Calculations on tetragonal CuAuZnGeS$_4$ in #82 with HSE06 hybrid DFT yield a computed energy gap of 1.5 eV.
With GW (G₀W₀@r2SCAN), we obtain for triclinic CdAlInSeTe$_3$ in #1 a computed energy gap of 2.3 eV.
With TASK, we obtain for orthorhombic Sr$_2$ZnO$_3$ in #62 a computed energy gap of 4.5 eV.
With BEEF-vdW, we obtain for tetragonal BaNiSi in #129 a computed energy gap of 0.0 eV.
Calculations on hexagonal CrNi$_5$ in #189 with PBEsol+DMFT yield a computed energy gap of 0.0 eV.
With HSE06 hybrid DFT, we obtain for tetragonal ordered Mg$_{0.6}$Zn$_{0.4}$Te in #119 (+0.75% axial strain in the [001] direction) a computed energy gap of 2.6 eV.
Calculations on tetragonal TiNiSi in #129 with HISS+SOC yield a computed energy gap of 0.0 eV.
Calculations on Mg5S4Te in I-4m2 (-1% biaxial strain in the (001) plane) with SG4 yield a computed energy gap of 1.5 eV.
Calculations on orthorhombic Pd$_3$Cu in #25 with HSE06 hybrid DFT yield a computed energy gap of 0.0 eV.
Calculations on orthorhombic ordered In$_{0.4}$Ga$_{0.6}$P$_{0.4}$As$_{0.6}$ in #44 ((001) biaxial strain, ε = -2%) with optB88-vdW yield a computed energy gap of 0.0 eV.
Calculations on MnIr2Al in Fm-3m (on the lattice of MnCo2Al) with HISS yield a computed energy gap of 0.0 eV.
With r2SCAN+D3(BJ)-ATM, we obtain for hexagonal Ti$_2$VC$_2$Si in #187 a computed energy gap of 0.0 eV.
With HSE06 hybrid DFT, we obtain for rhombohedral CaCdC$_2$N$_4$ in #166 (superlattice with a 2 + 2 repeat) a computed energy gap of 4.0 eV.
Calculations on cubic AuAl in #221 (in the PdAl lattice) with HSE06 hybrid DFT yield a computed energy gap of 0.0 eV. When unstrained AuAl (phase not stated) is measured, the band gap is 0 eV (metallic, no gap).
With GW (G₀W₀@HSE06), we obtain for SiGe in Pnnm a computed energy gap of 1.0 eV. When Si0.5Ge0.5 (alloy, amorphous) is measured, the optical gap is 1.45 eV (film, hydrogenated a-Si,Ge:H, about 50 at.% Ge, glow discharge, Tauc plot).
With N12-SX, we obtain for SnGeSe4 in C2/m (+1.5% biaxial strain in the (100) plane) a computed energy gap of 0.9 eV.
Calculations on beta1-Cu$_3$Al (biaxially strained by +2% in the (111) plane, cell otherwise fixed) with HSE06 hybrid DFT yield a computed energy gap of 0.0 eV.
Calculations on rhombohedral Ba$_2$Ir$_2$Zn in #166 with HSEsol yield a computed energy gap of 0.0 eV.
Calculations on trigonal ordered Mg$_{0.25}$Hg$_{0.25}$Zn$_{0.5}$Te in #156 with SCAN yield a computed energy gap of 0.6 eV.
With r2SCAN+SOC, we obtain for rhombohedral ordered Sr$_2$PBr$_{0.5}$I$_{0.5}$ in #166 a computed energy gap of 1.9 eV.
Calculations on monoclinic scandium tantalate in #15 (biaxially strained by -3.6% in the (001) plane, cell otherwise fixed) with HSE06 hybrid DFT yield a computed energy gap of 5.5 eV.
Calculations on hexagonal molybdenum dinitride in #194 (under 10 GPa) with WC yield a computed energy gap of 1.0 eV.
With DFT (PBEsol), we obtain for monoclinic ordered In$_{0.5}$Al$_{0.25}$Ga$_{0.25}$S in #8 ((010) biaxial strain, ε = -0.5%) a computed energy gap of 0.8 eV.
Calculations on Hf3SnH in Pm-3m with DFT-LDA yield a computed energy gap of 0.0 eV.